tetragonal CuO (cupric oxide) (P42/mmc) was studied in GGA-PBEsol, where its unit-cell edge length a equals 2.898 Å and its c-axis length equals 5.101 Å.